DFT results

When a diamond-cubic germanium(1 1 1) slab (H-terminated 16.6 Å slab) is calculated with DFT (r2SCAN), the electron affinity is 4.12 eV. When a neutral vacancy on the carbon sublattice in a sheet of germanium carbide (32-site supercell) is calculated with DFT (PBEsol) (remark: doubtful), the electron affinity is 4.35 eV.